| Compound | System | Functional | Remark | C_Q(¹⁷O) [MHz] |
|---|---|---|---|---|
| a-InGaZnO<sub>4</sub> (cooling rate 270 K/ps) | O atom (bonded to 1 In and 2 Ga; 3.10 Å from the defect) at an O vacancy (charge +2; the missing O was bonded to 1 In and 2 Ga; nearest metals Ga at 1.6 Å, Ga at 2.1 Å, In at 2.3 Å, In at 3.3 Å and Zn at 3.6 Å) | LAK on r2SCAN geometries | such values missed their lab check; a learned potential made the glass; includes a lasting rearrangement of the glass | 5.19 |